DFT results

In₂MgSr₃ (P4/mmm, #123) was studied in PET-OMat-S (machine-learned potential), where its formation energy per atom equals -0.32 eV/atom.

Cu₂Ti₃ (I4/mmm, #139) (on the lattice of Zr3Cu2) was studied in EAM (force field), where its lowest zone-center optical phonon frequency (negative if imaginary) equals 106.6 cm-1.

Cu3C (P6322) was studied in MACE-MPA-0 (machine-learned potential), where its lowest zone-center optical phonon frequency (negative if imaginary) equals 83.48 cm-1.

Within r2SCAN meta-GGA, Ba2Te2SeS (P1) (-2.4% biaxial strain in the (001) plane) is found to have a lowest zone-center optical phonon frequency (negative if imaginary) of 32.69 cm-1.

Within HSE06 hybrid DFT, Ag₂BaCaCd₂ (P3̄m1, #164) (on the lattice of BaCaAu2Ag2) is found to have a density of states N(E) averaged over approximately EF ± 0.2 eV of 0.522 states/eV per atom.

Mg₂N₂Sr (P3̄m1, #164) (+2% biaxial strain in the (0001) plane) was studied in r2SCAN meta-GGA, where its calculated smallest valence-to-conduction band gap at the same k-point equals 2.264 eV.

CaCdF4 (P4/mmm) was studied in LDA (VWN) (remark: doubtful: it includes the strain energy of another functional's geometry), where its mixing enthalpy with respect to Fm3̄m CaF₂ and Fm3̄m CdF₂ equals 3.516 meV atom⁻¹.

Within DFT-LDA, AgCuLi (Imm2, #44) (on the lattice of AuAgCu) is found to have a density of states N(E) averaged over approximately EF ± 0.2 eV of 0.296 states/eV per atom.

Within DFT-LDA, As₄Se₃ (R3̄m, #166) (at 1.5 GPa) is found to have a V/N of 20.7 Å³ per atom.

Within r2SCAN+D3(BJ), O₈Se₃Te (Ama2, #40) (-3% uniaxial strain along [010]) is found to have a d_max from Se to its first coordination shell of 1.811 Å and a mean transverse normal strain of 0.799 %.

Pt₆SbSn (Fm3̄m, #225) was studied in DFT (PBEsol), where its lowest zone-center optical phonon frequency (negative if imaginary) equals -49.57 cm-1.

Ir4P4Te3S (R3) was studied in r2SCAN0, where its calculated band gap equals 2.52 eV.

AgBaCuZn (R3m, #160) was studied in HSEsol (remark: doubtful), where its average Fermi velocity equals 6.570 10⁵ m/s.

Within WC, HfMo₃Nb₂ (P4/mmm, #123) is found to have a density of states N(E) averaged over approximately EF ± 0.2 eV of 1.054 states/eV per atom.

InSbSn (P6₃mc, #186) was studied in DFT-LDA, where its V/N equals 28.1 Å³ per atom.

Within mBJ, Ge₄N₈SiSn (R3m, #160) is found to have a direction-averaged hole mass mh (harmonic mean) of 0.859 mₑ.